Calculated properties

When C5 Si4 Ti1 (I-4) ((001)-plane biaxial strain: +3.6%, cell clamped out of plane) is calculated with DFT-PBEsol, the elastic strain energy is 38.22 meV per atom and the half-trace of the in-plane stress tensor (compression negative) is 14.63 GPa. We ran DFT (r2SCAN) on Ge1 I1 K1 O6 (P312) (ε = +2.4% along [1-100], all other strain components zero) and found that its elastic strain energy is 5.229 meV per atom and its applied uniaxial stress (σ > 0 for tension) is 4.688 GPa. We ran rev-vdW-DF2 on AlB3N4 (Cm) (-0.8% uniaxial strain along [100]) and found that its elastic strain energy is 0.359 meV per atom and its applied uniaxial stress (σ > 0 for tension) is -1.597 GPa. We ran HISS on InGa3P2Sb2 (R3m) (+1.5% shear strain between [11-20] and [1-100]) and found that its elastic strain energy is 1.185 meV per atom and its τ_shear is 0.912 GPa. When frankdicksonite (BaF2) ((001) plane strained biaxially by -3%) is calculated with DFT-PBEsol, the elastic strain energy is 11.98 meV per atom and the half-trace of the in-plane stress tensor (compression negative) is -3.079 GPa. When Pb3 Si3 Sn2 (Cmm2) ((001) plane strained biaxially by +0.5%) is calculated with PET-MAD-S 1.6 (machine-learned potential), the elastic strain energy is 0.289 meV per atom and the half-trace of the in-plane stress tensor (compression negative) is 0.299 GPa. We ran PET-OMat-S (machine-learned potential) on ordered Cs0.5Li0.5I (P4/nmm) (+1.5% axial strain in the [001] direction) and found that its elastic strain energy is 0.571 meV per atom and its applied uniaxial stress (σ > 0 for tension) is 0.267 GPa. We ran r2SCAN+rVV10 on Pb1 S1 Se1 Sn1 (R3m) (+0.8% axial strain in the [1-100] direction) and found that its elastic strain energy is -0.111 meV per atom and its applied uniaxial stress (σ > 0 for tension) is 0.109 GPa. We ran PET-OMat-S (machine-learned potential) on C1 Ge1 Sn2 (P6_3mc) ((10-10) plane strained biaxially by -1.2%) and found that its elastic strain energy is 2.442 meV per atom and its half-trace of the in-plane stress tensor (compression negative) is -1.385 GPa. We ran r2SCAN+D3(BJ) on Be1 Cd1 Se1 Te1 (Pmm2) ((100)-plane biaxial strain: +1.5%, cell clamped out of plane) and found that its elastic strain energy is 4.825 meV per atom and its half-trace of the in-plane stress tensor (compression negative) is 1.993 GPa. We ran DFT (r2SCAN) on Al2NP (P-4m2) (-2.4% uniaxial strain along [100]) and found that its elastic strain energy is 4.882 meV per atom and its applied uniaxial stress (σ > 0 for tension) is -4.442 GPa. When Hf1 N2 O1 Zr1 (I4mm) (ε = +1.5% along [110], all other strain components zero) is calculated with DFT-PBEsol, the elastic strain energy is 3.463 meV per atom and the applied uniaxial stress (σ > 0 for tension) is 4.287 GPa. When HgGa4Sb4Te (R3m) (-2% uniaxial strain along [11-20]) is calculated with DFT-PBEsol, the elastic strain energy is 2.628 meV per atom and the applied uniaxial stress (σ > 0 for tension) is -1.455 GPa. When AcAg2BS4 (I222) (-3.6% uniaxial strain along [100], other dimensions held) is calculated with DFT-PBEsol, the elastic strain energy is 10.13 meV per atom and the applied uniaxial stress (σ > 0 for tension) is -4.860 GPa. We ran DFT (r2SCAN) on GeSi7 (Pmm2) (+3% uniaxial strain along [001], other dimensions held) and found that its elastic strain energy is 9.071 meV per atom and its applied uniaxial stress (σ > 0 for tension) is 4.748 GPa. We ran DFT-PBEsol on Ge2 N4 Si1 (Imma) ((001)-plane biaxial strain: -2.25%, cell clamped out of plane) and found that its elastic strain energy is 18.64 meV per atom and its half-trace of the in-plane stress tensor (compression negative) is -14.94 GPa. When Al1 Cu1 Te2 (R3m) (ε = +4.5% along [1-100], all other strain components zero) is calculated with PET-OMAD-S (machine-learned potential), the elastic strain energy is 14.24 meV per atom and the applied uniaxial stress (σ > 0 for tension) is 3.650 GPa. We ran DFT-PBEsol on SiC (I212121) (-1% biaxial strain in the (001) plane) and found that its elastic strain energy is 2.067 meV per atom and its half-trace of the in-plane stress tensor (compression negative) is -3.020 GPa. When Li4AgCl5 (R3m) (-2% uniaxial strain along [1-100]) is calculated with DFT (r2SCAN), the elastic strain energy is 0.524 meV per atom and the applied uniaxial stress (σ > 0 for tension) is -0.372 GPa. We ran hybrid DFT (HSE06) on TaVTi4Ga2 (I4/mmm) (+2% biaxial strain in the (001) plane) (remark: doubtful) and found that its elastic strain energy is -0.177 meV per atom and its half-trace of the in-plane stress tensor (compression negative) is -0.360 GPa. When C1 Si3 (P-6m2) ((0001) plane strained biaxially by +2.25%) is calculated with PET-OMat-S (machine-learned potential), the elastic strain energy is 5.457 meV per atom and the half-trace of the in-plane stress tensor (compression negative) is 3.151 GPa. We ran MACE-MPA-0 (machine-learned potential) on Sc2S3 (R-3c) (+1.6% biaxial strain in the (11-20) plane, other dimensions held) and found that its elastic strain energy is 5.846 meV per atom and its half-trace of the in-plane stress tensor (compression negative) is 2.655 GPa. We ran DFT-PBEsol on Cd1 Mg1 O3 Zn1 (P-3m1) (-3% axial strain in the [0001] direction) and found that its elastic strain energy is 6.578 meV per atom and its applied uniaxial stress (σ > 0 for tension) is -6.470 GPa. We ran MACE-MPA-0 (machine-learned potential) on Al1 Ga2 In1 Sb4 (Amm2) ((100)-plane biaxial strain: -3%, cell clamped out of plane) and found that its elastic strain energy is 21.44 meV per atom and its half-trace of the in-plane stress tensor (compression negative) is -3.891 GPa. When Al1 La1 S1 Se1 (Pm) ((001) plane strained biaxially by +1.6%) is calculated with PET-OMAD-S (machine-learned potential), the elastic strain energy is 3.791 meV per atom and the half-trace of the in-plane stress tensor (compression negative) is 1.607 GPa. When gamma-TaNO (-3% axial strain in the [001] direction) is calculated with WC, the elastic strain energy is 10.38 meV per atom and the applied uniaxial stress (σ > 0 for tension) is -7.917 GPa. When ordered Ge0.25Si0.75 (P-4m2) (shear strain of +3% between the [100] and [001] directions) is calculated with DFT-PBEsol, the elastic strain energy is 4.151 meV per atom and the τ_shear is 2.152 GPa. We ran r2SCAN+D3(BJ) on Bi2 S2 Te1 (C2/m) (+1.5% axial strain in the [100] direction) and found that its elastic strain energy is 1.175 meV per atom and its applied uniaxial stress (σ > 0 for tension) is 0.885 GPa. We ran GFN1-xTB (tight binding) on As4 B4 In1 N1 (R3m) ((10-10) plane strained biaxially by +2.4%) and found that its elastic strain energy is 14.26 meV per atom and its half-trace of the in-plane stress tensor (compression negative) is 6.693 GPa. When Co2 Nb1 Si2 Ta1 (P-4m2) ((001)-plane biaxial strain: +1.5%, cell clamped out of plane) is calculated with DFT (r2SCAN), the elastic strain energy is 9.961 meV per atom and the half-trace of the in-plane stress tensor (compression negative) is 7.037 GPa. We ran hybrid DFT (HSE06) on As4 Cd2 Si1 Sn1 (I-42m) (+3.6% axial strain in the [100] direction) and found that its elastic strain energy is 5.445 meV per atom and its applied uniaxial stress (σ > 0 for tension) is 1.934 GPa. We ran PET-OMat-S (machine-learned potential) on SrCaGe2Se4 (P2/m) (-1.2% biaxial strain in the (001) plane) and found that its elastic strain energy is 1.906 meV per atom and its half-trace of the in-plane stress tensor (compression negative) is -0.980 GPa.